DFT results

Within rev-vdW-DF2, the transition state for H diffusion into the ferromagnetic Ni(111) surface (the least strongly bound of 14.7 H/nm² adsorbed atoms (7 per cell), the others staying on the surface, on the path between its preferred site in the top 2.15 Å and its preferred site 2.15 to 4.3 Å below the surface) is found to have a maximal host-lattice displacement u_max produced jointly by all H atoms in the cell of 0.13 Å and a lattice distortion energy of the host per cell, induced by all H atoms together of 0.33 eV.

subsurface interstitial H under the Si/Ti-terminated C54-TiSi2(131) surface (axes a < b < c, 1.4 H atoms/nm², most stable site 2.15–4.3 Å below the surface) was studied in rev-vdW-DF2, where its largest host-lattice atomic displacement u_max equals 0.29 Å and its energy penalty for host lattice deformation equals 0.21 eV.

the transition state for N diffusion into Al/Ru-terminated RuAl(110) (N coverage 1.3 atoms/nm², between the most stable surface site and the most stable subsurface site up to 2.15 Å deep) was studied in rev-vdW-DF2, where its largest host-lattice atomic displacement u_max equals 0.84 Å and its energy penalty for host lattice deformation equals 1.54 eV.